First-principles data

We ran r²SCAN+rVV10 on SiHCl3/fluorinated rutile-TiO2(110) (F_t 5.2 nm⁻², F_br 5.2 nm⁻²) (molecular adsorption, coverage 0.87 nm⁻²) (remark: the surface is metastable, as it has a lower form; at best metastable, as a reacted form is lower in r2SCAN+rVV10) and found that its net Bader charge on the adsorbate is 0.04 e and its vacuum level shift on adsorption is -0.28 eV.

We ran binary-encounter-Bethe (BEB) theory on G0W0 levels//ωB97X-D3(BJ) on gaseous Ti(NH2)(NMe2)2 (name: amidobis(dimethylamido)titanium) (remark: not checked against measurements) and found that its electron-impact ionization rate coefficient (Maxwellian electrons, kT = 2 eV) is 1.3e-15 m³/s, its electron-impact ionization rate coefficient (Maxwellian electrons, kT = 3 eV) is 7.8e-15 m³/s, its electron-impact ionization rate coefficient (Maxwellian electrons, kT = 5 eV) is 4.1e-14 m³/s and its electron-impact ionization rate coefficient (Maxwellian electrons, kT = 10 eV) is 1.9e-13 m³/s.

We ran DFT-HSE06 on C on O's site next to Hf on Zr's site in monoclinic ZrO2 (P21/c) (charge -1, spin 1/2, on the O site with 4 Zr at a mean 2.21 Å, about C1 symmetry, nucleus: Zr with 6 O at 2.06 to 2.33 Å and 1 C at 2.19 Å, 2.19 Å from the atom with the most spin) (remark: this charge is never the stable one) and found that its quadrupole coupling eQVzz/h of ⁹¹Zr is -26.6 MHz, its field-gradient asymmetry η is 0.64, its net spin on the atom (in its Voronoi cell) is 0.024 electrons, its net s spin on the atom (in its PAW sphere) is 0.005 electrons, its net p spin on the atom (in its PAW sphere) is 0.004 electrons and its net d spin on the atom (in its PAW sphere) is 0.009 electrons.

When amorphous La2O3 with one added Rh atom (+2 charge state, Fermi level at the middle of the gap, averaged over supercells using the most stable site in each) is calculated with DD-PBE0 on r²SCAN geometries (remark: not checked against measurements; a learned potential made the glass; the glass settled further in some cells), the solution energy (against a free Rh atom) is -3.45 eV.

When one added atom of palladium in TaB2 (P6/mmm) (on a B site, having kicked out the B atom) is calculated with DFT-r2SCAN, the magnetic moment of Pd is 0 μB, the relaxation volume is 24.8 Å³ and the shortest Pd-B distance is 2.00 Å.

We ran DD-r²SCAN on the point defect As_O in bixbyite In2O3 (overall spin moment 1 μB when the defect charge is +4, 0 μB when it is +3) (remark: it has rearranged away from the named sites; one charge is never the lowest (negative U)) and found that its mass-weighted displacement ΔQ between the charge states (+4/+3) is 4.82 amu^½ Å and its largest displacement of an atom between the charge states (+4/+3) is 0.33 Å.

We ran r²SCAN+rVV10 on a shorted capacitor of tetragonal (P4mm) PbZr0.5Ti0.5O3 (001) between Al(001) electrodes (16 cation planes thick, ending in (Zr,Ti)O2 below and PbO above, ordered alloy, fcc Al strained to fit the film, abrupt single-domain model, polarized toward the top interface, at the interface that the polarization points toward) (remark: not checked against measurements; an electrode reconstructed) and found that its areal density of contacts from the film's O to the electrode's Al is 3.1 per nm², its shortest length of contacts from the film's O to the electrode's Al is 1.78 Å, its mean length of contacts from the film's O to the electrode's Al is 1.78 Å, its areal density of contacts from the film's Pb to the electrode's Al is 25.2 per nm², its shortest length of contacts from the film's Pb to the electrode's Al is 3.01 Å and its mean length of contacts from the film's Pb to the electrode's Al is 3.06 Å.

When a surface Si atom (bonded to Si and 2 Ge, and to Cl of the adsorbate; 0.7 Å below the adsorbate-free surface's top heavy atom) beside intact adsorbed MoO2Cl2 on Si0.5Ge0.5(100)-p(2×2) (clean, asymmetric-dimer model) (surface concentration Γ = 0.82 nm⁻²) is calculated with r²SCAN ΔSCF on r²SCAN+rVV10 geometries (remark: its lab check passed, but had no case like this; one random arrangement of the alloy; at best metastable, as a reacted form is lower), the core-level Si 2p3/2 binding energy (from the vacuum level of the adsorbate-free surface, calibrated to one measured line) is 104.90 eV, the core-level Si 2p3/2 binding-energy shift (relative to the substrate's own line) is 0.69 eV, the initial-state part of the Si 2p3/2 shift (relative to the substrate's own line) is 0.66 eV and the final-state (screening) part of the Si 2p3/2 shift (relative to the substrate's own line) is 0.03 eV.

When a Ga atom (bonded to 4 O at 1.82 to 1.86 Å) (the lower in coupling of 2 such) in amorphous indium gallium zinc oxide with an atomic ratio of In:Ga:Zn = 1:4:1 (pristine, quenched model 7) is calculated with HSE06 on r²SCAN geometries (remark: such values missed their lab check; a learned potential made the glass), the quadrupole coupling C_Q of ⁷¹Ga is 4.5 MHz.

When acid hydrolysis of the Zr–O bond in the ZrO2 cluster model Zr(OH)3-OZr(OH)3 by aqueous H3O⁺ (no additional explicit waters, 1 M etchant, hydrolysis path) is calculated with ωB97M-V/C-PCM//B3LYP-D4 (remark: this method missed its lab check; includes the metal's uptake of water; the metal may hold too few waters; with so few waters the separated reactants lie too high, so the etchant seems too reactive; forms with a further bridge, which can be much lower, were left out), the Gibbs energy of the reactant complex relative to the separated reactants (25 °C) is -110.3 kJ/mol, the Gibbs energy of the transition state relative to the separated reactants (Zr-O breaks, 25 °C) is -16.0 kJ/mol and the Gibbs energy of the product complex relative to the separated reactants (25 °C) is -12.1 kJ/mol.

We ran DFT-HSE06 on the point defect Co_B in BN (F-43m) (charge +1, spin 1/2, about Cs symmetry, nucleus: N with 4 B at 1.54 to 1.57 Å, 3.96 Å from the atom with the most spin) and found that its net p spin on the atom (in its PAW sphere) is 0.011 electrons.

When an In atom (neighbours O at 2.12, 2.17, 2.19 and 2.52 Å; nearest metal Zn at 3.09 Å; 2.81 Å from the defect) with the most spin in its sphere at an O vacancy holding one H (charge 0; as H on metal; the missing O was bonded to 1 In, 1 Ga and 2 Zn; nearest metals Ga at 1.9 Å, Zn at 2.0 Å, Zn at 2.3 Å, In at 2.8 Å and Ga at 3.6 Å) in amorphous indium gallium zinc oxide with an atomic ratio of In:Ga:Zn = 1:3:6 is calculated with HSE06 on r²SCAN geometries (remark: a learned potential made the glass; it may ionize in a larger cell; this form is never the stable one in HSE06), the net s spin on the atom (in its PAW sphere) is 0.217 electrons, the net p spin on the atom (in its PAW sphere) is 0.063 electrons and the net d spin on the atom (in its PAW sphere) is 0.000 electrons.

When interstitial O in the near-interface region of the Al2O3/Ga-terminated GaAs(001) system (0.5 Å into the GaAs from interface 2, the lower cation-terminated (001) face of GaAs against Al2O3, bonded to 1 As + 1 Ga at charge 0, bonded to 1 Al + 2 Ga at charge -2, Fermi level at the VBM of GaAs, against O2 molecules) is calculated with DFT-HSE06 (remark: one site in one model; not checked against measurements), the formation energy (charge 0) is -1.22 eV.

When the aqueous conversion of [Pb(SO4)(OH)(H2O)]⁻ (distorted trigonal pyramidal, singlet, ligand bound by 1 sulfuryl O) to [Pb(SO4)(OH)]⁻ (trigonal pyramidal, singlet, ligand bound by 2 sulfuryl O) (balanced by liquid water; ligand, in any protonation state: sulfate) is calculated with r²SCAN-D4/SMD//B3LYP-D4 with no outer waters (remark: not checked against measurements), the standard Gibbs energy change at 25 °C is 0.0 kJ/mol.

We ran DFT-HSE06 on Ru on Dy's site in Dy2O3 (Ia-3) (on the 8a site with 6 O neighbours at a mean 2.28 Å) and found that its distance from the Ru atom to its nearest neighbour, O (charge -1) is 2.24 Å, its displacement of the Ru atom from the lattice site (charge -1) is 0.00 Å, its distance from the Ru atom to its nearest neighbour, O (charge -3) is 2.16 Å and its displacement of the Ru atom from the lattice site (charge -3) is 1.11 Å.

We ran DFT-r2SCAN on the point defect Cd_Ta in Ta4N3 (I4/mmm) (ordered-vacancy NaCl-type structure, most stable of the symmetry-inequivalent sites) and found that its Bader charge of Cd is 0.61 e, its magnetic moment of Cd is 0 μB, its relaxation volume is 4.1 Å³, its shortest Cd-N distance is 2.32 Å and its shortest Cd-Ta distance is 2.80 Å.

When the elementary step CH3CH2OH* ⟶ CH3CH2O* + H* on a Ru(0001) surface precovered with 2,3-dimethylbutadiene at 1.3 nm⁻² (1.59 nm² cell, dmbd: 2,3-dimethylbutadiene) is calculated with r²SCAN+rVV10//rev-vdW-DF2 (remark: the same calculation in rev-vdW-DF2 missed its lab check on clean surfaces' barriers), the activation barrier from the adsorbed reactant is 0.73 eV and the reverse activation barrier from the separately adsorbed products is 1.46 eV.

We ran r²SCAN+rVV10 on O/ZrN(100) with 14.3 O atoms nm⁻² adsorbed on the originally clean surface (lateral cell area of 0.84 nm²) (remark: a rebuilt layer, which a real surface needn't reach; the slab may be too thin) and found that its mean Bader charge before the modification (surface Zr bonded to 1 O of the added atoms) is 1.91 e, its mean Bader charge after the modification (surface Zr bonded to 1 O of the added atoms) is 2.34 e, its mean length of the intact back bonds to N before the modification (surface Zr bonded to 1 O of the added atoms) is 2.306 Å and its mean length of the intact back bonds to N after the modification (surface Zr bonded to 1 O of the added atoms) is 2.120 Å.

We ran r²SCAN-D4/SMD//B3LYP-D4 on the HF2⁻-induced splitting of the Si–N bond of the water-solvated silicon nitride cluster SiF3-N(SiH3)2 (explicit solvation by 2 further H2O, 1 mol dm⁻³ etchant, by an associative mechanism) (remark: this method missed its lab check) and found that its Gibbs energy of the reactant complex relative to the separated reactants (25 °C) is 19.2 kJ/mol, its Gibbs energy of the first transition state relative to the separated reactants (Si-F forms and H transfer, 25 °C) is 20.9 kJ/mol, its Gibbs energy of the first intermediate relative to the separated reactants (adduct, 25 °C) is -21.5 kJ/mol, its Gibbs energy of the second transition state relative to the separated reactants (Si-F forms and H transfer, 25 °C) is -3.0 kJ/mol, its Gibbs energy of the second intermediate relative to the separated reactants (adduct, 25 °C) is -8.4 kJ/mol and its Gibbs energy of the third transition state relative to the separated reactants (2 H transfers, 25 °C) is 11.6 kJ/mol.

We ran DFT-r2SCAN on a Ga atom (neighbours O at 1.88, 1.90, 1.97 and 2.01 Å; H at 1.65 Å; nearest metal Ga at 2.94 Å; 1.65 Å from the defect) at an O vacancy holding one H (charge +1; as H on metal; the missing O was bonded to 2 Ga and 1 Zn; nearest metals Zn at 1.7 Å, Ga at 1.8 Å, Ga at 3.1 Å, Ga at 3.3 Å and Ga at 3.3 Å) in amorphous GaZnO_x (Ga/Zn = 2/1) (remark: not checked against measurements; a learned potential made the glass; without the cell's charged background, about 0.2 eV higher per unit of positive charge; with the core hole its sign may differ) and found that its initial-state Ga 1s binding-energy shift (relative to its element's mean in the defect-free film) is 0.20 eV and its initial-state Ga 1s binding-energy shift (relative to the same atom without the defect) is 0.35 eV.

When polar orthorhombic (Pca21) HfO2 with Lu on 6.25% of the cation sites and compensating vacancies on 1.56% of the O sites ((111) film at 0% biaxial strain, one quasi-random Hf30Lu2O63 cell, lowest unconstrained path found for polarization reversal in 32 formula units) is calculated with HSE06 on r²SCAN+rVV10 geometries (remark: not checked against measurements), the switching barrier is 43.6 meV per formula unit.

We ran RPBE on r²SCAN geometries on vacancy-assisted calcium migration in TiSi (Pnma) (on the Si site, paired with a V_Si, axes b < c < a) (remark: the same calculation in r2SCAN missed its lab check) and found that its activation energy of diffusion at a fixed vacancy concentration is 1.12 eV.

When Si on La's site next to Zr on La's site in hexagonal La2O3 (P-3m1) (charge +1, spin 1/2, about Cs symmetry, nucleus: La with 7 O at 2.37 to 2.72 Å, 5.76 Å from the atom with the most spin, mean of 2 alike) is calculated with DD-PBE0 on HSE06 geometries (remark: this charge is never the stable one), the net spin on the atom (in its Voronoi cell) is 0.001 electrons.

When one H2 molecule on free-standing monolayer 1H-MoS2 with a vacancy of one Mo and all its six S neighbours (in its physisorption well) is calculated with HSE06-D3(BJ) on r²SCAN+rVV10 geometries (remark: the molecule can also react with the sheet), the net spin moment is 6 μB, the size of the largest atomic moment that opposes the main one (in its PAW sphere) is 0.20 μB, the size of the largest atomic moment (in its PAW sphere) is 1.12 μB and the calculated gap between the filled and empty levels at Γ (in a periodic sheet of 74 atoms) is 0.69 eV.

When the reaction Si2Cl6* → 2 SiCl3* on Si-terminated Mo3Si(110) precovered with 17.7 Mo per nm² (simulation cell of 1.35 nm² in the surface plane) is calculated with optB88-vdW//rev-vdW-DF2 (remark: the same calculation in rev-vdW-DF2 missed its lab check on clean surfaces' barriers; only an estimate, as no saddle converged; a reactant or product has no intact minimum; the clean surface's value is doubtful; it binds differently on the clean surface), the energy of the transition state less that on the clean surface, both relative to the gas is -1.04 eV.

We ran PBEsol on rescaled r²SCAN geometries on (10-10) cleavage through a layer of interstitial Fe in AlN (P6_3mc) (wurtzite, 1.62 Fe atoms/nm² (1 per 4 primitive surface cells), charge-neutral supercell, cleaved across an interlayer spacing of 1.79 Å, both faces terminated by Al and N) (remark: not checked against measurements; may depend on the slab's thickness) and found that its change in the relaxed work of separation per Fe atom (its segregation energy from the crystal to the new surface, negative if it embrittles) is -3.56 eV, its relative change in the relaxed work of separation (from the pure crystal's) is -19.6 % and its relaxed work of separation (both faces together) is 3.77 J/m².

We ran r²SCAN+rVV10 on the band of the wag of CH2 bonded to C and Ru (2 modes per cell) at the reacting site after the step Ru(dmbd)(CO)3 → Ru(dmbd)(CO)2* + CO* (dmbd = 2,3-dimethylbutadiene) on W(110) (clean) (lateral cell size 1.1 nm²) (remark: not checked against measurements; the product may have lower forms) and found that its infrared intensity (per cell, field normal to the surface) is 0.1 km/mol.

When a substrate-free Hf0.5Zr0.5O2 film with a thickness of 8 cation layers, cut parallel to the (101) plane of the polar Pca21 crystal (spontaneous polarization along c, Hf/Zr/Hf/Zr plane sequence, top and bottom surfaces each with 1 HF added per 37 Å²) is calculated with one-shot HSE06 on r²SCAN+rVV10 orbitals and geometries (remark: this method missed its lab check; it may have no barrier to the lower form; sensitive to the arrangement of H; only metastable; the k-mesh can miss a band edge), the ionisation energy (from the bulk band edge, polarization's positive face) is 7.44 eV and the ionisation energy (from the bulk band edge, polarization's negative face) is 9.65 eV.

When an ordered monolayer of the carboxylic acid C9H18O2 (R-COOH → RCOO* + H*, R = octyl, H* on a surface anion) on bare tetragonal SrTiO3(001), SrO-ended (coverage 4.95 molecules nm⁻², 3 per surface cell) is calculated with optB88-vdW on rev-vdW-DF2 geometries (remark: not checked against measurements), the reaction energy per molecule (from the uncoated surface and the gas, negative if favourable) is -2.98 eV.

When the Ca_Al-Vac_O complex in alpha-Al2O3 (R-3c) (charge 0, spin 1/2, about C1 symmetry, nucleus: O with 4 Al at 1.85 to 1.98 Å, 1.96 Å from the atom with the most spin) is calculated with PBEsol on HSE06 geometries, the isotropic ¹⁷O hyperfine coupling a is -45.6 MHz, the axial ¹⁷O hyperfine coupling b (A∥ = a + 2b) is -6.73 MHz, the quadrupole coupling eQVzz/h of ¹⁷O is 2.48 MHz and the net spin on the atom (in its Voronoi cell) is 0.048 electrons.

We ran ωB97M-V//ωB97X-D3(BJ) on the gas-phase protolysis Pt(CH3O)(MeCp)(CH3)2 + CH3OH → Pt(CH3O)2(MeCp)(CH3) + CH4 (remark: this method missed its lab check on transition metals' reaction enthalpies) and found that its reaction enthalpy at 298 K is 27.3 kJ/mol, its Gibbs energy of reaction at 100 °C and 1 bar is 40.2 kJ/mol, its Gibbs energy of reaction at 200 °C and 1 bar is 43.6 kJ/mol, its Gibbs energy of reaction at 300 °C and 1 bar is 47.0 kJ/mol and its Gibbs energy of reaction at 400 °C and 1 bar is 50.4 kJ/mol.

When the C_Si-Ge_Si complex in quartz (SiO2) (P3_221) (overall spin moment 1 μB when the defect charge is -1, 0 μB when it is -2) is calculated with DFT-HSE06 (remark: one charge is never the lowest (negative U); the same atoms are lower as another defect; such values missed their lab check), the emission width at 0 K (hole capture at charge -2) is 0.63 eV.